DFT results

Task: estimate the r²SCAN result for indium-site cadmium (Cd_In) (site 1 of 2) in Ag2 In1 (space group P-62m) (1/9 substitution) (remark: doubtful: the k-mesh, or the interpolation on it, may be too coarse).
Answer: density of states within about 0.4 eV of the Fermi energy 0.245 states/eV per atom

Q: What does HSE06 give for PbCd7S8 (space group Amm2)?
A: The theoretical widest band gap in the vicinity of the Fermi level is 1.395 eV and the theoretical gap between the highest occupied and lowest unoccupied levels is 1.395 eV.

Q: What does PBEsol give for rhodium-site ruthenium (Ru_Rh) in K1 Rh1 Te2 (space group P-3m1) (1/9 substitution)?
A: The theoretical widest band gap in the vicinity of the Fermi level is 0.417 eV and the theoretical gap between the highest occupied and lowest unoccupied levels is 0.000 eV.

Task: estimate the r2SCAN+rVV10 result for Co1 Ge1 Ni1 (space group Pmc2₁).
Answer: density of states within about 0.4 eV of the Fermi energy 0.775 states/eV per atom

Task: estimate the HSE06 result for ilmenite-type NiTiO₃.
Answer: onset energy of strong light absorption (abs. coeff. 10/μm) 4.326 eV, R(589 nm) 15.88 %, refractive index at 589 nm 2.325, k at 589 nm 0.000, refractive index at 193 nm 2.276 and k at 193 nm 1.067

Task: estimate the HSE06 result for Br2 Yb1 (010) (space group Pbca) (13.5 Å thick layer).
Answer: average distance from each atom to its closest neighbor 2.845 Å, slab thickness between the outermost nuclei 14.37 Å and shortest interatomic distance d_min 2.773 Å

Task: estimate the LDA result for the (11-20) surface of AuIn2SnBi (space group P3m1) (9.0 Å film) (remark: doubtful: it includes the strain energy of another functional's geometry).
Answer: γ_surf 0.68 J/m^2

Q: What does LDA give for the (101) surface of NiSe (space group P42/mnm) (9.3 Å film)?
A: The work function Φ is 5.34 eV.

Q: What does AM05 give for P substituting for Te (site 4 of 4) in a sheet of ZrTiSe2Te2 (1 in 12)?
A: The density of states within about 0.4 eV of the Fermi energy is 0.288 states/eV per atom.

Q: What does r2SCAN+SOC give for Au1 Cu2 Mg1 (100) (space group I4/mmm) (3.9 Å thick layer)?
A: The theoretical Eg is 0.00 eV.

Task: estimate the PBEsol result for a neutral aluminum monovacancy (V_Al) in Al1 Au2 Y3 (space group P4/mmm) (24-atom host supercell).
Answer: density of states within about 0.4 eV of the Fermi energy 0.740 states/eV per atom

Q: What does HSE06 give for sodium-site barium (Ba_Na) (12-fold site) in Ge3 Na2 P3 (space group P-1) (1/8 substitution)?
A: The theoretical widest band gap in the vicinity of the Fermi level is 1.520 eV and the theoretical gap between the highest occupied and lowest unoccupied levels is 0.000 eV.

Task: estimate the SOGGA result for Ni3 Rh2 (001) (space group Immm) (19.2 Å thick layer) (remark: doubtful: it includes the strain energy of another functional's geometry).
Answer: γ_surf 2.61 J/m^2

Q: What does HISS give for the (001) surface of ScAgSe2 (space group P212121) (13.1 Å film)?
A: The ionization potential is 6.72 eV.

Q: What does optB88-vdW give for Cu5 Ru1 (100) (space group C2/m) (7.7 Å thick layer)?
A: The density of states within about 0.2 eV of the Fermi energy is 0.536 states/eV per atom.

Task: estimate the HSE06 result for the (001) surface of ScW (space group P4/nmm) (15.0 Å film).
Answer: density of states within about 0.2 eV of the Fermi energy 0.583 states/eV per atom

Q: What does HSEsol+SOC give for La1 Nb1 O4 (010) (space group P2/c) (17.0 Å thick layer)?
A: The electron affinity (EA) is 2.92 eV.

Q: What does mTASK give for Pd8 Sb1 Se2 (110) (space group C2/m) (7.7 Å thick layer)?
A: The density of states within about 0.2 eV of the Fermi energy is 0.488 states/eV per atom.

Task: estimate the optB88-vdW result for Fe5 Ni4 Pt4 (space group P-1).
Answer: density of states within about 0.4 eV of the Fermi energy 1.047 states/eV per atom, DOS spin polarization near EF -43.66 % and largest local spin magnetic moment μ_spin 2.772 Bohr magnetons

Task: estimate the r2SCAN+SOC result for Ge2 W1 (101) (space group I4/mmm) (12.3 Å thick layer).
Answer: work function Φ 4.92 eV

Task: estimate the r²SCAN result for Ca2 Mg1 Sr2 (110) (space group I4/mmm) (8.8 Å thick layer) (remark: doubtful).
Answer: density of states within about 0.2 eV of the Fermi energy 1.158 states/eV per atom

Q: What does PBEsol give for sulfur-site phosphorus (P_S) in Ra1 S2 Sr1 (space group R-3m) (1/14 substitution)?
A: The net spin magnetisation per cell is 0.999 Bohr magnetons and the largest local spin magnetic moment μ_spin is 0.294 Bohr magnetons.

Task: estimate the PBEsol result for C2 Mo1 W1 (space group Imm2).
Answer: formation enthalpy -0.24 eV atom⁻¹

Task: estimate the mBEEF result for Ga1 La3 Zn2 (100) (space group Cmmm) (5.2 Å thick layer) (remark: doubtful: it includes the strain energy of another functional's geometry).
Answer: γ_surf 0.77 J/m^2